DFT results

DFT-PBEsol predicts that ordered TaW$_{0.5}$Mo$_{0.5}$C$_2$ (P3m1, No. 156) (remark: without LO-TO splitting) has a highest zone-center phonon frequency of 732 cm⁻¹.
DFT-PBEsol gives Sc$_2$RhZn (Fm$\bar{3}$m, No. 225) (remark: without LO-TO splitting) a highest zone-center phonon frequency of 247 cm⁻¹.
PET-OMAD-S+D3(BJ) (machine-learned potential) gives Sr$_2$TeH$_2$ (I4/mmm, No. 139) (remark: without LO-TO splitting) a highest zone-center phonon frequency of 935 cm⁻¹.
DFT-PBEsol predicts that RbCrSe$_2$ (R$\bar{3}$m, No. 166) (remark: without LO-TO splitting) has a highest zone-center phonon frequency of 255 cm⁻¹.
MACE-MPA-0 (machine-learned potential) predicts that Sr$_2$CoTcO$_6$ (I4/m, No. 87) (remark: not the ground state; without LO-TO splitting) has a highest zone-center phonon frequency of 614 cm⁻¹.
PET-OMat-S (machine-learned potential) gives Fe$_5$NiAl$_6$ (Cmmm, No. 65) (remark: without LO-TO splitting) a highest zone-center phonon frequency of 379 cm⁻¹.
MACE-MPA-0 (machine-learned potential) predicts that Fe4Co3 (R-3m) (remark: without LO-TO splitting) has a highest zone-center phonon frequency of 258 cm⁻¹.
DFT (r2SCAN) predicts that BaSr$_4$Ca$_8$ (C2/m, No. 12) (remark: without LO-TO splitting) has a highest zone-center phonon frequency of 140 cm⁻¹.